DFT results

FeCo$_{3}$Si$_{4}$ (space group R3, #146) was studied in SevenNet-l3i5 (machine-learned potential), where its elastic modulus C$_{44}$ equals 68.61 GPa.

Hf$_{3}$Si$_{3}$N$_{8}$ (space group R$\bar{3}$m, #166) was studied in PET-OMAD-S (machine-learned potential), where its elastic modulus C$_{44}$ equals 127.7 GPa, its isotropic Poisson ratio (VRH) equals 0.252, its polycrystalline P-wave velocity equals 7.360 km/s, its isotropic aggregate V$_{S}$ equals 4.240 km/s and its elastic Debye temperature θ$_{D}$ equals 635.6 K.

DyGaO$_{3}$ (dysprosium orthogallate) (space group R3c, #161) was studied in MACE-MPA-0 (machine-learned potential), where its elastic modulus C$_{44}$ equals 59.86 GPa.

face-centered cubic rhodium was studied in r2SCAN, where its elastic modulus C$_{44}$ equals 199.3 GPa. In the lab, it shows a C44 of 184 GPa (fcc, 300 K).